Computed values

orthorhombic (Pca2_1) Hf$_{0.5}$Zr$_{0.5}$O$_2$(111) ferroelectric capacitor with Ru(0001) electrodes at zero bias, 6 cation planes thick, ordered alloy, hcp Ru strained to fit the film, abrupt single-domain model, polarization counted from cubic fluorite, with Nb in place of the metal of the electrode's first plane at its top interface, polarized toward the top interface, at the interface that the polarization points away from by r2SCAN+rVV10 (remark: not checked against measurements; the film became distorted at an interface) -> areal density of contacts from the film's Hf to the electrode's Ru 15.5 per nm², shortest length of contacts from the film's Hf to the electrode's Ru 2.99 Å, mean length of contacts from the film's Hf to the electrode's Ru 3.41 Å